DFT results

At the r²SCAN level, O-site vacancy in an amorphous InGaZnO$_4$ model cooled at 270 K/ps (mean over samples, Fermi level at the conduction band minimum, against ½O2) (remark: a learned potential made the glass; not checked against measurements) shows a formation energy at the most stable site in charge state +2 of 1.96 eV and a formation energy at the most stable site in charge state 0 of 2.57 eV. At the HISS level, interstitial hydrogen in amorphous indium zinc oxide (In:Zn = 1:3) (mean over samples, Fermi level at the conduction band minimum, against ½H2) (remark: a learned potential made the glass; not checked against measurements) shows a formation energy at the most stable site in charge state +1 of -1.05 eV and a ΔE$_f$(q = -1) at the lowest-energy site, with q = -1 limited to the hydride of 0.65 eV. According to DD-PBE0, missing oxygen atom in amorphous Ga-Zn oxide with an Ga-to-Zn atomic ratio of 1:2 (156-atom sample no. 2, Fermi level at the conduction band minimum, against ½O2) (remark: a learned potential made the glass; not checked against measurements) has a formation energy at the most stable site in charge state +2 of 3.71 eV. According to r²SCAN, interstitial hydrogen in amorphous indium gallium oxide (In:Ga = 1:2) (mean over samples, Fermi level at the conduction band minimum, against ½H2) (remark: a learned potential made the glass; not checked against measurements) has a formation energy at the most stable site in charge state +1 of -1.00 eV and a ΔE$_f$(q = -1) at the lowest-energy site, with q = -1 limited to the hydride of 0.76 eV. At the HISS level, missing oxygen atom in amorphous Ga-Zn oxide with an Ga-to-Zn atomic ratio of 1:1 (162-atom sample no. 4, Fermi level at the conduction band minimum, against ½O2) (remark: a learned potential made the glass; not checked against measurements; corrected for the glass's own relaxation) shows a formation energy at the most stable site in charge state +2 of 4.04 eV and a formation energy at the most stable site in charge state 0 of 3.20 eV. According to DD-PBE0, O-vacancy defect in a-In-Ga-Zn-O of metal composition In:Ga:Zn = 1:4:1 (atomic) (mean over samples, Fermi level at the conduction band minimum, against ½O2) (remark: a learned potential made the glass; not checked against measurements) has a formation energy at the most stable site in charge state +2 of 3.77 eV and a formation energy at the most stable site in charge state 0 of 2.64 eV. According to HISS, an O vacancy in amorphous In-Zn oxide (In:Zn = 1:1) (162-atom sample no. 6, Fermi level at the conduction band minimum, against ½O2) (remark: a learned potential made the glass; not checked against measurements) has a formation energy at the most stable site in charge state +2 of 3.15 eV and a formation energy at the most stable site in charge state 0 of 2.81 eV. According to HSE06 (relaxed in HSE06), an O vacancy in amorphous In-Ga-Zn oxide (In:Ga:Zn = 5:1:3) (168-atom sample no. 1, Fermi level at the conduction band minimum, against ½O2) (remark: a learned potential made the glass; not checked against measurements; corrected for the glass's own relaxation) has a formation energy at the most stable site in charge state +2 of 1.48 eV and a formation energy at the most stable site in charge state 0 of 2.24 eV. According to r²SCAN, interstitial H in amorphous In-Zn oxide (In:Zn = 2:1) (168-atom sample no. 8, Fermi level at the conduction band minimum, against ½H2) (remark: a learned potential made the glass; not checked against measurements) has a ΔE$_f$(q = -1) at the lowest-energy site, with q = -1 limited to the hydride of 1.19 eV. At the HISS level, an O vacancy in amorphous In-Ga oxide (In:Ga = 3:1) (180-atom sample no. 4, Fermi level at the conduction band minimum, against ½O2) (remark: a learned potential made the glass; not checked against measurements) shows a formation energy at the most stable site in charge state +2 of 2.56 eV and a formation energy at the most stable site in charge state 0 of 2.56 eV. According to HSE06 (relaxed in HSE06), an O vacancy in amorphous In-Ga-Zn oxide (In:Ga:Zn = 2:3:1) (174-atom sample no. 3, Fermi level at the conduction band minimum, against ½O2) (remark: a learned potential made the glass; not checked against measurements) has a formation energy at the most stable site in charge state +2 of 2.37 eV and a formation energy at the most stable site in charge state 0 of 2.38 eV. At the r²SCAN level, interstitial H in amorphous In-Ga-Zn oxide (In:Ga:Zn = 10:1:1) (177-atom sample no. 4, Fermi level at the conduction band minimum, against ½H2) (remark: a learned potential made the glass; not checked against measurements) shows a formation energy at the most stable site in charge state +1 of -1.66 eV, a ΔE$_f$(q = -1) at the lowest-energy site, with q = -1 limited to the hydride of 0.97 eV and a formation energy of a hydroxyl with two nearby trapped electrons at the most stable site in charge state -1 of 0.45 eV.